Computed values

RbMnSb (space group P4/nmm)
functional: PBE
mass per unit volume: 4.57 g/cc
ΔE vs. competing phases: 88 meV/atom
atomisation energy per atom: 2.66 eV atom⁻¹

ordered Ba₀.₅Sr₀.₅O (space group #129)
functional: r2SCAN
mass per unit volume: 5.51 g/cc
ΔE vs. competing phases: 28 meV/atom
atomisation energy per atom: 5.22 eV atom⁻¹

Ce1 Ir4 Lu1 Si4 (space group #123)
functional: PBE
formation energy: -1.03 eV atom⁻¹

TbNiIn (space group P-62m)
functional: PBE
volume per atom: 20.5 Å³ per atom

sodium manganese trichloride (space group #148), element: Mn
functional: PBEsol+U+V (U and V by linear response)
maximum local magnetic moment (PBEsol+U+V): 4.50 μ_B

Al1 Mn3 (space group #223)
functional: PBE
total magnetic moment per atom: 0.00 μ_B/atom

Mg1 Pd2 Sr2 (space group #71)
functional: r2SCAN
formation energy: -0.57 eV atom⁻¹

CsTaS3 (space group P212121)
functional: r2SCAN+rVV10
total magnetic moment per atom: 0.00 μ_B/atom